Calculations on the (110) surface of B2 AlRu [Pm-3m] (4.2 Å film) with LDA yield a near-Fermi-level density of states (DOS, window half-width ≈ 0.2 eV) of 1.538 states/eV per atom.

With LDA+U, we obtain for FeOCl [P2/c] a highest spin magnetic moment among all atomic sites of 4.200 Bohr magnetons.